Computed values

* Mg4Ta2Pd3Ir3 in P4/mmm: r²SCAN DOS within ~0.4 eV of EF 0.515 states/eV per atom
* Zr2Cr2AlC3 in P6_3/mmc, on the lattice of Ti2Cr2AlC3: EV93 DOS within ~0.4 eV of EF 0.539 states/eV per atom
* Y3Co7Ru2 in R-3m: r2SCAN+rVV10 DOS within ~0.4 eV of EF 0.817 states/eV per atom, spin polarization near the Fermi level -44.51 %, largest on-site spin moment 1.804 Bohr magnetons
* TiNiCo6 in I4/mmm: r²SCAN (remark: doubtful) DOS within ~0.4 eV of EF 0.879 states/eV per atom, spin polarization near the Fermi level -71.10 %, largest on-site spin moment 1.598 Bohr magnetons
* Ta3WTi2C6 in P-3m1: LDA DOS within ~0.4 eV of EF 0.334 states/eV per atom
* HfPd in Pmma, on the lattice of TiPd: LDA DOS within ~0.4 eV of EF 0.704 states/eV per atom
* Pd3CoPtNi7 in Pmm2: PBEsol DOS within ~0.4 eV of EF 1.410 states/eV per atom, spin polarization near the Fermi level -63.61 %, largest on-site spin moment 1.915 Bohr magnetons
* W2MoReSe8 in Imm2: GFN1-xTB (tight binding) (remark: doubtful: it relaxed to a cell whose proportions differ from the given one's by over 8%) DOS within ~0.4 eV of EF 0.247 states/eV per atom